Simulation summary

## La6NSe3S2 in C2/m, neutral La monovacancy (site 2 of 2), 36-atom cell, from the pure elements
HSE06 results
remark: doubtful: it includes the strain energy of another functional's geometry
formation enthalpy: 2.48 eV

## SrCaAuSi3 in Fmmm, neutral Sr antisite on the Ca site, 24-atom cell, from the pure elements
rev-vdW-DF2 results
remark: doubtful: it includes the strain energy of another functional's geometry
formation enthalpy: -0.01 eV